Calculated properties

Crystal & Symmetry & Theory & Result \\
\hline
Zr₃Fe₂Ge₂Si & Cmcm, orthorhombic & DFT (r2SCAN) & formation enthalpy -0.65 eV per atom \\
MgAlSi₁₀BO₂₄ & P1, triclinic & DFT (r2SCAN) & atomic volume 20.6 Å³/atom \\
Au₄PaSb₃P₈F₄₈ & P1̄, triclinic & HSE06+D3 & atomic volume 16.5 Å³/atom \\
CsAlGeO₄(100) surface & Pna2₁, orthorhombic & DFT (r2SCAN) & E_vac − E_VBM 5.70 eV \\